Computed values

PBEsol run on polar Pca2₁ HfO2 with anion-site N at 3.12% and charge-compensating O vacancies at 1.56% of the O sites, (001) film strained 0% biaxially, Hf32O61N2 model cell, O migrating across the cation planes during uniform switching via Pbcm (remark: not checked against measurements) finished: switching barrier = 181.9 meV per formula unit, energy of the reversed state relative to the start, with the dopants left in place = 20.0 meV per formula unit, spontaneous polarization (half the charge switched along c) = 67.2 μC/cm²
HSE06 on r²SCAN+rVV10 geometries run on polar o-Hf0.5Zr0.5O2 co-doped on the cation sublattice with Ca (6.25%) and Ta (12.5%), 0 GPa, one Hf13Zr13Ta4Ca2O64 quasirandom supercell, lowest of the unconstrained ferroelectric switching paths found, 32 formula units (remark: not checked against measurements) finished: switching barrier = 36.7 meV per formula unit
PBEsol run on polar o-ZrO2 with 12.5% of the cations replaced by Ti, (001) film, ε_xx = ε_yy = 0%, single SQS cell (Zr28Ti4O64), lowest unconstrained switching pathway found, 32 f.u. switched (remark: not checked against measurements) finished: switching barrier = 19.4 meV per formula unit
LDA run on wurtzite AlN with Mg on 16.7% of the cation sites and Ge on 16.7% of the cation sites, stress-free, one quasi-random Al32Mg8Ge8N48 cell, lowest unconstrained path found for polarization reversal in 48 formula units (remark: not checked against measurements) finished: switching barrier = 82.4 meV per formula unit
PBEsol run on o-ZrO2 (Pca2_1) anion-doped with S on 6.25% of the anion sublattice, shift-across path via Pbcm (O crosses the cation planes), homogeneous reversal, Zr32O60S4 cell, zero stress (remark: not checked against measurements) finished: switching barrier = 67.8 meV per formula unit, energy of the reversed state relative to the start, with the dopants left in place = -0.2 meV per formula unit, spontaneous polarization (half the charge switched along c) = 52.1 μC/cm²
r²SCAN+rVV10 run on ZrO2 (polar orthorhombic Pca2₁) doped with La on 6.25% of the cation sublattice and charge-balanced by vacancies on 1.56% of O sites, film orientation (001), biaxial strain +2%, one Zr30La2O63 SQS, switching path: uniform, via Pbcm, oxygen through the cation planes (remark: not checked against measurements) finished: switching barrier = 134.6 meV per formula unit, energy of the reversed state relative to the start, with the dopants left in place = 6.4 meV per formula unit, spontaneous polarization (half the charge switched along c) = 68.9 μC/cm²
LDA run on polar orthorhombic (Pca21) ZrO2 with Sr on 6.25% of the cation sites and Mo on 6.25% of the cation sites, stress-free, one quasi-random Zr28Sr2Mo2O64 cell, uniform polarization reversal through the tetragonal structure (remark: not checked against measurements; probably an upper bound) finished: switching barrier = 13.9 meV per formula unit
r²SCAN+rVV10 run on polar orthorhombic (Pca21) ZrO2 with Y on 6.25% of the cation sites and H on 3.12% of the anion sites, stress-free, single Zr30Y2O62H2 special quasirandom structure, collective polarization reversal through the Pbcm intermediate with oxygen crossing the cation planes (remark: not checked against measurements) finished: switching barrier = 125.4 meV per formula unit, energy of the reversed state relative to the start, with the dopants left in place = 0.0 meV per formula unit, spontaneous polarization (half the charge switched along c) = 65.6 μC/cm²